{"formula": "amorphous Al2O3 with 7.2 OH groups/nm²", "case": "surface O atom (bonded to Mo of the adsorbate; 2.0 Å above the adsorbate-free surface's top heavy atom) beside reacted MoF6 (split into F5MoO (with O from the slab, with no bond to the surface) and F (on Al)), at a coverage of 0.90/nm²", "xc": "r2SCAN on r2SCAN+rVV10 geometries", "remark": "one small patch, and a learned potential made the glass; the surface is metastable, as it has a lower form; includes a rearrangement of the slab; other products may be lower; less sure, as electrons probably drifted into a level that the hole pulls down", "atoms-in-molecules (AIM) charge on O with the core vacancy present and its charge counted [e]": -0.43}
{"formula": "low-cristobalite SiO2 (101) facet terminated by single silanols at 4.9/nm²", "case": "O atom (in Cl3H2HfO3Sn; bonded to Sn and Hf; accepting an H bond from O) of the adsorbed product of the step Sn-O-H* + HfCl4 → Sn-O-HfCl3* + HCl (earlier: SnCl4 binds at O-H and loses Cl as HCl, then H2O replaces the grafted group's Cl with OH, releasing HCl (three times)), at a coverage of 0.61/nm²", "xc": "r2SCAN on r2SCAN+rVV10 geometries", "remark": "the product may have lower forms", "ground-state partial charge on O from Bader analysis [e]": -1.20, "atoms-in-molecules (AIM) charge on O with the core vacancy present and its charge counted [e]": -0.73, "Bader electron gain ΔN of the adsorbate in response to core ionization (overestimates the transferred charge)": 0.17}
{"formula": "amorphous HfO2 film with Ti3AlC(001) top and bottom electrodes", "case": "O atom (bonded to 3 Hf at 1.98 to 2.27 Å; 4.3 Å into the amorphous HfO2 from the electrode's outer plane) in a stack", "xc": "DFT-r2SCAN", "remark": "one small model of the interface; the stack's own moments are left out", "Bader partial charge q of oxygen (ground state) [e]": -1.33, "number of extra electrons on the core-ionised atom in bands within approximately 1 eV of the Fermi level": 0.00}
{"formula": "cubic indium oxide", "case": "oxygen self-interstitial (O_i), net charge +2 e", "xc": "DFT-r2SCAN", "net atomic charge from Bader analysis for one O atom 3.4 Å from the center of the defect [e]": -1.28, "net atomic charge from Bader analysis for one O atom 3.5 Å from the center of the defect [e]": -1.28, "net atomic charge from Bader analysis for one O atom 3.6 Å from the center of the defect [e]": -1.27, "net atomic charge from Bader analysis for one In atom 3.7 Å from the center of the defect [e]": 1.92, "net atomic charge from Bader analysis for one O atom 4.1 Å from the center of the defect [e]": -1.27, "net atomic charge from Bader analysis for one In atom 4.3 Å from the center of the defect [e]": 1.89}
{"formula": "ZrO2(-111) (monoclinic, clean surface)", "case": "surface O atom (bonded to 2 Zr, and to Si of the adsorbate; 0.2 Å above the adsorbate-free surface's top heavy atom) beside the adsorbed product of the step SiMe3(NMe2) → SiMe3* + NMe2*, at a coverage of 0.75/nm²", "xc": "r2SCAN on r2SCAN+rVV10 geometries", "remark": "the product may have lower forms", "ground-state partial charge on O from Bader analysis [e]": -1.51, "atoms-in-molecules (AIM) charge on O with the core vacancy present and its charge counted [e]": -0.90}
{"formula": "amorphous HfO2 with 6.7 OH groups/nm²", "case": "surface O atom (bonded to Hf, and to Mo of the adsorbate; level with the adsorbate-free surface's top heavy atom) beside the adsorbed product of the step O-H* + MoO2Cl2 → O-MoO2Cl* + HCl, at a coverage of 0.84/nm²", "xc": "r2SCAN on r2SCAN+rVV10 geometries", "remark": "one small patch, and a learned potential made the glass; the product may have lower forms", "ground-state partial charge on O from Bader analysis [e]": -1.05, "atoms-in-molecules (AIM) charge on O with the core vacancy present and its charge counted [e]": -0.66}
{"formula": "W(110)/a-Al2O3/W(110)", "case": "O atom (bonded to 3 Al at 1.85 to 1.86 Å; 4.0 Å into the amorphous Al2O3 from the electrode's outer plane) in a stack", "xc": "DFT-r2SCAN", "remark": "one small model of the interface; the stack has a lower, rebuilt form", "Bader partial charge q of oxygen (ground state) [e]": -1.73, "number of extra electrons on the core-ionised atom in bands within approximately 1 eV of the Fermi level": 0.00}
{"formula": "bare β-Ga2O3(010)", "case": "surface O atom (bonded to H and 2 Ga; 0.1 Å below the adsorbate-free surface's top heavy atom) beside reacted acetic acid (split into C2H3O2 (on Ga) and H (on O)), coverage 0.73 per nm²", "xc": "r2SCAN on r2SCAN+rVV10 geometries", "remark": "the surface is metastable, as it has a lower form; other products may be lower", "ground-state partial charge on O from Bader analysis [e]": -1.32, "atoms-in-molecules (AIM) charge on O with the core vacancy present and its charge counted [e]": -0.86}